formula; space group; functional; remark; energy difference ΔE with respect to the C222 ordered configuration [meV per atom]
HfGeSi2O8; P2; revPBE; doubtful: it includes the strain energy of another functional's geometry; -10.39
PbSi2Ge3; C2221; LDA; doubtful: it includes the strain energy of another functional's geometry; -17.28
Hf3O8Sn; I212121; r2SCAN; -; -0.952